Simulation summary

compound; space group; system; functional; mean distance to the nearest neighbour [Å]; distance between the film's outermost nuclei [Å]; shortest distance between two atoms [Å]
(11-20) CrInO2 surface; R-3m, no. 166; thickness t = 7.5 Å; r²SCAN; 2.007; 5.992; 1.879
(10-11) Sn4AgPd2 surface; R-3m, no. 166; thickness t = 3.7 Å; r²SCAN; 2.676; 1.789; 2.658
(11-20) Ga2In2PSb3 surface; P3m1, no. 156; thickness t = 6.5 Å; r²SCAN; 2.575; 5.164; 2.295
(10-10) Zn3Mg6Sr2 surface; P-62m, no. 189; thickness t = 7.4 Å; r²SCAN; 2.858; 5.368; 2.679